DFT results

| compound | space group | theory | calculated band gap [eV] |
|---|---|---|---|
| MgCrO(PO4) | No. 15 | HSE06 | 4.01 |